{"compound": "bixbyite diindium trioxide", "space_group": "#206", "system": "Rh replacing In (Rh_{In}), charge +2, spin 1, on the In site with 6 O at a mean 2.18 Å, about Ci symmetry, nucleus: In with 6 O at 2.10 to 2.27 Å, 3.87 Å from the atom with the most spin, mean of 2 alike", "method": "HSE06", "remark": "the isotropic part lacks core polarization", "A_iso(¹¹⁵In) [MHz]": -21.6, "b(¹¹⁵In) (A∥ = a + 2b) [MHz]": 1.11}
{"compound": "indium monophosphide", "system": "Ga replacing P (Ga_{P}), charge -1, spin 1/2, about C1 symmetry, nucleus: In with 1 Ga at 2.55 Å and 3 P at 2.57 to 2.62 Å, 2.55 Å from the atom with the most spin", "method": "PBEsol on HSE06 geometries", "remark": "the isotropic part lacks core polarization", "A_iso(¹¹⁵In) [MHz]": 190, "b(¹¹⁵In) (A∥ = a + 2b) [MHz]": 20.5}